Simulation summary

According to GGA-PBEsol, Hg7 Sn1 [Fm-3m] has a theoretical band gap of 0.00 eV.
According to r²SCAN, N1 O1 Ta1 [I41md] (-4.5% isotropic strain within the (001) plane) has a lattice parameter along the a axis of 3.737 angstrom, a lattice constant c of 11.03 angstrom, a crystal density of 9.093 g/cc, a mean distance to the closest neighbouring atom of 1.946 angstrom, a minimum first-shell distance around O of 1.915 angstrom and a longest O–neighbour distance in the first coordination sphere of 1.915 angstrom.
At the HISS level, Nb3WMo4 [P4/mmm] (remark: without LO-TO splitting) shows a highest Γ-point phonon frequency of 282 cm-1.
At the r²SCAN level, C1 Ge3 Si1 Sn3 [Pm] (remark: doubtful: it includes the strain energy of another functional's geometry) shows a formation energy per atom of 0.45 eV/atom.
According to PET-OMAD-S (machine-learned potential), TaNb2Pd6Al3 [Cmmm] has a bulk elastic modulus of 181 GPa.
At the r²SCAN+rVV10 level, Fe1 Rb1 Te2 [C2/c] shows a theoretical band gap of 0.83 eV.
At the r²SCAN0 level, Al1 In1 Se3 [C2/m] (under an applied pressure of 1.5 GPa) shows a theoretical band gap of 2.44 eV.
At the GGA-PBEsol level, Mo2 Pb3 Sn1 [Fmm2] shows a mean atomic volume of 21.7 Å3/atom.
At the HISS level, Ag1 Cu1 W10 [Immm] shows an electronic DOS in a window of about ±0.4 eV centered on the Fermi energy of 0.486 states/eV per atom and a formation energy referenced to the Cmmm phases of W5Ag and W5Cu of 0.194 meV atom⁻¹.
According to MS0, Cd1 Mg1 Mn4 Te6 [P3m1] (using the MgCdZn4Te6 cell parameters) has a largest atomic spin magnetic moment of 4.474 Bohr magnetons.
According to HSE12, C2 Ga1 Ge1 V4 [P-6m2] (remark: without LO-TO splitting) has a highest Γ-point phonon frequency of 693 cm-1.
According to LDA, Br5 Cl1 Cs2 Li4 [I-42m] (under an applied pressure of 1 GPa) (remark: without LO-TO splitting) has a highest Γ-point phonon frequency of 447 cm-1.
At the r²SCAN level, Ag1 Au1 [I41/amd] shows a formation energy per atom of -0.08 eV/atom. As measured, Ag0.5Au0.5 (alloy, Fm-3m) has a formation enthalpy of -0.0412 eV/atom (solid solution).
According to GGA-PBEsol, In3 La1 Pt1 [Fmm2] has a mean atomic volume of 24.0 Å3/atom.
At the PET-OMat-S (machine-learned potential) level, Pt1 Ti4 [R-3m] shows a formation energy per atom of -0.46 eV/atom.
At the SevenNet-l3i5 (machine-learned potential) level, Cd1 Hg1 Te4 Zn2 [P-4m2] shows a mean atomic volume of 33.0 Å3/atom.